Simulation summary

Calculations on SSe8 (C2, monoclinic) with r²SCAN+rVV10 yield a crystallographic density D_x of 4.61 g/cm3, a decomposition energy (negative if stable) of 12 meV/atom and an atomisation energy per atom of 2.73 eV per atom. With r2SCAN meta-GGA, we obtain for NiPd2Pt2 (I4/mmm, tetragonal) a crystallographic density D_x of 15.38 g/cm3, a decomposition energy (negative if stable) of 0 meV/atom, an atomisation energy per atom of 4.94 eV per atom and an electronic DOS g(E_F) of 0.83 per eV per atom. With r2SCAN meta-GGA, we obtain for MgNaO4P (Pnma, orthorhombic) a crystallographic density D_x of 3.16 g/cm3, a decomposition energy (negative if stable) of -16 meV/atom and an atomisation energy per atom of 5.21 eV per atom. Calculations on LiTlBa2Mg4W2O8(PO4)4 (C2) with r²SCAN+rVV10 yield a crystallographic density D_x of 5.23 g/cm3, a decomposition energy (negative if stable) of 50 meV/atom and an atomisation energy per atom of 5.70 eV per atom. Calculations on Ni6IrZn3Ga2C (Pmmm) with r2SCAN meta-GGA yield a crystallographic density D_x of 9.80 g/cm3, an atomisation energy per atom of 4.24 eV per atom and an electronic DOS g(E_F) of 0.553 per eV per atom. With r2SCAN meta-GGA, we obtain for AsBGe6Ni16Pt16Si24 (P1, triclinic) a crystallographic density D_x of 9.91 g/cm3, a decomposition energy (negative if stable) of 41 meV/atom, an atomisation energy per atom of 5.35 eV per atom and an electronic DOS g(E_F) of 0.33 per eV per atom. With r2SCAN meta-GGA, we obtain for Au3IrPd12Sb16 (P-3m1, trigonal) a crystallographic density D_x of 9.84 g/cm3, a decomposition energy (negative if stable) of 51 meV/atom, an atomisation energy per atom of 3.68 eV per atom and an electronic DOS g(E_F) of 0.45 per eV per atom. With r2SCAN meta-GGA, we obtain for Cd2Sn5Te8 (R-3m, rhombohedral) a crystallographic density D_x of 6.07 g/cm3, a decomposition energy (negative if stable) of 54 meV/atom, an atomisation energy per atom of 2.72 eV per atom and an electronic DOS g(E_F) of 0.44 per eV per atom. Calculations on F12MoTe (P21/m, monoclinic) with r²SCAN+rVV10 yield a crystallographic density D_x of 3.95 g/cm3, a decomposition energy (negative if stable) of 0 meV/atom and an atomisation energy per atom of 3.83 eV per atom. Calculations on Lu2N3Y (P-3m1, trigonal) with r2SCAN meta-GGA yield a crystallographic density D_x of 9.69 g/cm3, a decomposition energy (negative if stable) of 8 meV/atom and an atomisation energy per atom of 6.55 eV per atom. With r2SCAN meta-GGA, we obtain for Cu2N6PtRe3 (P-62m, hexagonal) a crystallographic density D_x of 12.31 g/cm3, an atomisation energy per atom of 5.55 eV per atom and an electronic DOS g(E_F) of 0.228 per eV per atom. With r2SCAN meta-GGA, we obtain for B31Co32Ir (Cm, monoclinic) a crystallographic density D_x of 8.00 g/cm3, a decomposition energy (negative if stable) of 85 meV/atom, an atomisation energy per atom of 5.67 eV per atom and an electronic DOS g(E_F) of 0.31 per eV per atom. With r²SCAN+rVV10, we obtain for NdO3Rh (Pnma, orthorhombic) a crystallographic density D_x of 8.21 g/cm3 and a decomposition energy (negative if stable) of 36 meV/atom. Calculations on YSc2Si2 (I4/mmm) with r2SCAN meta-GGA yield a crystallographic density D_x of 3.67 g/cm3, a decomposition energy (negative if stable) of 135 meV/atom, an atomisation energy per atom of 5.00 eV per atom and an electronic DOS g(E_F) of 0.65 per eV per atom. Calculations on AlO28Si8Y7 (C2, monoclinic) with PBE0 yield a crystallographic density D_x of 4.00 g/cm3. With r²SCAN+rVV10, we obtain for La3RbTe4 (P63/mmc, hexagonal) a crystallographic density D_x of 5.70 g/cm3, an atomisation energy per atom of 4.73 eV per atom and an electronic DOS g(E_F) of 0.451 per eV per atom. With r²SCAN+U, we obtain for Ag23F48InKNi7 (P1, triclinic) a crystallographic density D_x of 6.02 g/cm3 and a decomposition energy (negative if stable) of 17 meV/atom. With r2SCAN meta-GGA, we obtain for MnNi3Si8 (Pm-3m, cubic) a crystallographic density D_x of 4.84 g/cm3, a decomposition energy (negative if stable) of 19 meV/atom, an atomisation energy per atom of 4.85 eV per atom and an electronic DOS g(E_F) of 0.29 per eV per atom. With r2SCAN meta-GGA, we obtain for NaNiO4V (P4122, tetragonal) a crystallographic density D_x of 4.36 g/cm3, a decomposition energy (negative if stable) of 5 meV/atom and an atomisation energy per atom of 5.22 eV per atom. With r²SCAN+rVV10, we obtain for Ti13W2O32 (Fmmm) a crystallographic density D_x of 4.98 g/cm3 and an atomisation energy per atom of 6.83 eV per atom. With r2SCAN meta-GGA, we obtain for Hf3InNi4Sn3Ta (P-42m, tetragonal) a crystallographic density D_x of 10.69 g/cm3, a decomposition energy (negative if stable) of 36 meV/atom and an atomisation energy per atom of 5.35 eV per atom. Calculations on I3NNd2 (C2/m, monoclinic) with vdW-DF-cx yield a crystallographic density D_x of 5.93 g/cm3 and a decomposition energy (negative if stable) of 27 meV/atom. With r2SCAN meta-GGA, we obtain for Pt9Sc10 (I4/m, tetragonal) a crystallographic density D_x of 10.49 g/cm3, a decomposition energy (negative if stable) of 16 meV/atom, an atomisation energy per atom of 6.07 eV per atom and an electronic DOS g(E_F) of 0.35 per eV per atom. Calculations on La2N5Pa2Ti (Immm, orthorhombic) with r2SCAN meta-GGA yield a crystallographic density D_x of 9.14 g/cm3, a decomposition energy (negative if stable) of 190 meV/atom, an atomisation energy per atom of 6.53 eV per atom and an electronic DOS g(E_F) of 0.62 per eV per atom. With SCAN, we obtain for O4PaY (Fd-3m, cubic) a crystallographic density D_x of 8.22 g/cm3. With r2SCAN meta-GGA, we obtain for Ta4Pt2C3 (P-3m1) a crystallographic density D_x of 16.21 g/cm3, a decomposition energy (negative if stable) of 106 meV/atom, an atomisation energy per atom of 7.92 eV per atom and an electronic DOS g(E_F) of 0.37 per eV per atom. Calculations on Bi2Cu2Se5 (P3m1, trigonal) (no spin) with r²SCAN+rVV10 yield a crystallographic density D_x of 6.92 g/cm3, an atomisation energy per atom of 3.26 eV per atom and an electronic DOS g(E_F) of 0.488 per eV per atom. Calculations on Be2MgSe4Zn (Pc, monoclinic) with r²SCAN+rVV10 yield a crystallographic density D_x of 4.32 g/cm3, a decomposition energy (negative if stable) of 35 meV/atom and an atomisation energy per atom of 3.77 eV per atom. With r2SCAN meta-GGA, we obtain for Al2Au2Ru (I4/mmm, tetragonal) a crystallographic density D_x of 12.15 g/cm3, a decomposition energy (negative if stable) of -41 meV/atom, an atomisation energy per atom of 4.63 eV per atom and an electronic DOS g(E_F) of 0.17 per eV per atom. Calculations on HfO4Pb2 (R-3m, rhombohedral) with r²SCAN+U yield a crystallographic density D_x of 9.24 g/cm3 and a decomposition energy (negative if stable) of 155 meV/atom. With r2SCAN meta-GGA, we obtain for MoIrPt7 (Fmm2) a crystallographic density D_x of 20.15 g/cm3, a decomposition energy (negative if stable) of 13 meV/atom, an atomisation energy per atom of 6.01 eV per atom and an electronic DOS g(E_F) of 1.00 per eV per atom. With r2SCAN meta-GGA, we obtain for MgO (P63/mmc) a crystallographic density D_x of 3.57 g/cm3, a decomposition energy (negative if stable) of 81 meV/atom and an atomisation energy per atom of 5.17 eV per atom. When MgO (Fm-3m) is measured, the cohesive energy is 1000 kJ/mol. When MgO (periclase, Fm-3m) is measured, the density is 3.57 g/cm³.